Computed values

According to r2SCAN meta-GGA, tetragonal Co4Be3B (P4/mmm) has a mean interband ε″ (800–2500 nm) of 23. At the r2SCAN meta-GGA level, trigonal Ca3Ni2Cu2Sb4 (P-3m1) shows an E_f of -0.61 eV per atom.